First-principles data

| Formula | Space group | Case | Functional | Widening of HSE06's gap by G0W0 [eV] |
|---|---|---|---|---|
| diboron trisulfide | P1 | start: HSE06 | derived from G0W0 from HSE06 | 1.80 |
| α-sodium cobalt oxide | - | - | derived from G0W0 from HSE06 | 0.19 |
| TlAgF4 | R-3m | - | derived from G0W0 from HSE06 | 1.75 |
| Cs<sub>10</sub>MoAs<sub>14</sub>O<sub>3</sub>SI<sub>2</sub> | P1 | start: HSE06 | derived from G0W0 from HSE06 | 1.13 |
| KGa3Te8Cl12 | R32 | start: HSE06 | derived from G0W0 from HSE06 | 0.92 |
| Cs<sub>9</sub>MgAs<sub>8</sub>Cl<sub>7</sub> | P-42m | start: HSE06 | derived from G0W0 from HSE06 | 1.03 |